DFT results

HfCoIrZn [F-43m] was studied in r2SCAN, where its nearest neighbours (Co–Zn) equals 2.67 Å, its nearest neighbours (Hf–Co) equals 2.67 Å and its nearest neighbours (Hf–Ir) equals 2.67 Å. hexagonal SrRh6Sn3Sb [#187] was studied in r2SCAN, where its nearest neighbours (Rh–Sb) equals 2.61 Å, its nearest neighbours (Rh–Sn) equals 2.64 Å and its nearest neighbours (Sr–Sn) equals 3.29 Å.